First-principles data

Task: estimate the PBE result for the (100) surface of D023-ZrGa3 (I4/mmm) (8.0 Å film).
Answer: average nearest-neighbor distance ⟨dNN⟩ 2.726 Å, slab thickness d between the centres of the outermost atoms 6.275 Å and minimum atomic pair distance r_min 2.580 Å

Task: estimate the PBE result for Cs2InBiBr4Cl2 (I4/mmm) (remark: doubtful: the cell and its end members may not have kept one structure).
Answer: enthalpy of mixing ΔH_mix from the Fm-3m end members Cs2InBiCl6 and Cs2InBiBr6 1.374 meV/atom

Task: estimate the PBE result for the (001) surface of AuCu5 (P2/m) (19.3 Å film).
Answer: average nearest-neighbor distance ⟨dNN⟩ 2.575 Å, slab thickness d between the centres of the outermost atoms 17.19 Å and minimum atomic pair distance r_min 2.533 Å

Task: estimate the r2SCAN result for S substituting for F in LiF (Fm-3m) (1 in 27).
Answer: total spin moment per cell 1 Bohr magnetons and maximum spin magnetic moment on a single atom 0.478 Bohr magnetons

Task: estimate the PBE result for ordered Cs0.5K0.5 (P4/mmm).
Answer: calculated energy gap 0.00 eV

Task: estimate the PBEsol result for N substituting for O (site 1 of 2) in YSi2NbO8 (I-4) (1 in 16).
Answer: cell parameter a 4.747 Å, lattice parameter c 10.63 Å, mean shortest interatomic distance from the doping site 1.745 Å and change in cell volume per atom 0.842 %

Q: What does PBE give for a neutral Va(O) center (next to 4 Cr) in a sheet of AlCl4Cr3O4 (24-atom cell) (remark: doubtful)?
A: The EA is 5.00 eV.

Q: What does rev-vdW-DF2 give for an ultrathin sheet of CdS2Sn (R3m) (3 layers) (remark: doubtful)?
A: The EA is 6.06 eV.

Q: What does WC give for hcp lutecium?
A: The calculated energy gap is 0.00 eV.
In experiments on Lu (P63/mmc), the band gap is 0 eV (a metal, no gap).

Q: What does r2SCAN give for a neutral Cu vacancy in CuIn2O4 (Fd-3m) (28-atom cell)?
A: The D(E) averaged from about 0.4 eV below to about 0.4 eV above EF is 0.443 states/eV per atom, the spin polarisation of the electronic states near the Fermi level is -85.38 %, the total spin moment per cell is 5 Bohr magnetons and the maximum spin magnetic moment on a single atom is 0.872 Bohr magnetons.

Q: What does PBE give for spinel Se4Y2Zn?
A: The polycrystalline longitudinal elastic wave velocity vl is 4.215 km s⁻¹, the polycrystalline transverse sound velocity is 2.192 km s⁻¹ and the Debye temperature from elastic constants is 242.6 K.

Task: estimate the LDA result for the (010) surface of ZrTiO4 (P21/m) (7.2 Å film) (remark: doubtful: it includes the strain energy of another functional's geometry).
Answer: γ_surf 0.94 J m⁻²